compound & symmetry & case & method & remark & net p spin on the atom (in its PAW sphere) [electrons] \\
\hline
alpha-GaN & - & interstitial Rh, charge +2, spin 1/2, about Cs symmetry, nucleus: N with 4 Ga at 1.95 to 2.02 Å and 1 Rh at 2.41 Å, 2.41 Å from the atom with the most spin & HSE06 & - & 0.093 \\
alpha-quartz SiO$_{2}$ & - & Ge dopant on a Si site neighboring interstitial Na, charge 0, spin 1/2, about C1 symmetry, nucleus: O with 1 Si at 1.60 Å, 1 Ge at 1.84 Å and 1 Na at 2.34 Å, 1.84 Å from the atom with the most spin & HSE06 & this charge is never the stable one & 0.018 \\
monoclinic Ga$_{2}$O$_{3}$ & - & Be dopant on a Ga site neighboring a Fe dopant on a Ga site, charge -1, spin 5/2, on the Ga site with 4 O at a mean 1.84 Å and the Ga site with 6 O at a mean 2.00 Å, about C1 symmetry, nucleus: O with 3 Ga at 1.86 to 2.08 Å and 1 Fe at 2.07 Å, 2.07 Å from the atom with the most spin & HSE06 & - & 0.063 \\
MgO & Fm-3m & Na on Mg's site next to Na on Mg's site, charge 0, spin 1, about D2h symmetry, nucleus: O with 6 Mg at 2.11 to 2.20 Å, 2.65 Å from the atom with the most spin, mean of 2 alike & HSE06 & HSE06, which gave the structure, may spread the hole too far & 0.190 \\
orthorhombic HfO$_{2}$ & Pca2$_{1}$ & Al dopant on a Hf site neighboring an Al dopant on a Hf site, charge -1, spin 1/2, about C1 symmetry, nucleus: O with 1 Al at 1.87 Å and 2 Hf at 2.15 to 2.26 Å, 2.85 Å from the atom with the most spin & HSE06 & this charge is never the stable one; the electron may be partly the host's own & 0.027 \\
zircon-type ZrSiO$_{4}$ & - & F dopant on an O site neighboring a La dopant on a Zr site, charge +1, spin 1/2, about C1 symmetry, nucleus: O with 1 Si at 1.65 Å and 1 Zr at 2.11 Å, with the most spin & HSE06 & the defect's images may have set the spin's place & 0.471 \\
monoclinic ZrO$_{2}$ & P2$_{1}$/c & Al dopant on a Zr site neighboring a F dopant on an O site, charge +1, spin 1/2, on the O site with 3 Zr at a mean 2.09 Å, about C1 symmetry, nucleus: O with 4 Zr at 2.15 to 2.32 Å, 2.55 Å from the atom with the most spin & HSE06 & a lower, rearranged state exists & 0.018 \\
zircon-type HfSiO$_{4}$ & - & La dopant on a Hf site neighboring an Y dopant on a Hf site, charge 0, spin 1, about C1 symmetry, nucleus: O with 1 Si at 1.62 Å, 1 Hf at 2.15 Å and 1 Y at 2.60 Å, 6.67 Å from the atom with the most spin & HSE06 & the defect's images may have set the spin's place & 0.398 \\
wurtzite AlN & P63mc & Li on Al's site next to Zn on Al's site, charge 0, spin 3/2, about Cs symmetry, nucleus: N with 3 Al at 1.89 to 1.92 Å and 1 Li at 2.13 Å, with the most spin, mean of 2 alike & HSE06 & - & 0.489 \\
theta-Al$_{2}$O$_{3}$ & - & interstitial H neighboring interstitial H, charge -1, spin 1/2, about C1 symmetry, nucleus: O with 3 Al at 1.76 to 1.86 Å, 2.34 Å from the atom with the most spin & HSE06 & this charge is never the stable one & 0.034 \\
A-La$_{2}$O$_{3}$ & - & N dopant on an O site neighboring a Sr dopant on a La site, charge +3, spin 1/2, on the O site with 4 La at a mean 2.39 Å, about C1 symmetry, nucleus: O with 1 N at 1.35 Å, 1 Sr at 2.45 Å and 3 La at 2.52 to 3.26 Å, 1.35 Å from the atom with the most spin, mean of 2 alike & HSE06 & - & 0.146 \\
rutile TiO$_{2}$ & P4$_{2}$/mnm & Ni dopant on a Ti site, charge +2, spin 1, about Cs symmetry, nucleus: O with 1 Ni at 1.85 Å and 2 Ti at 1.95 to 1.98 Å, 2.79 Å from the atom with the most spin, mean of 2 alike & HSE06 & a lower, rearranged state exists; the ground state is unsure & -0.013 \\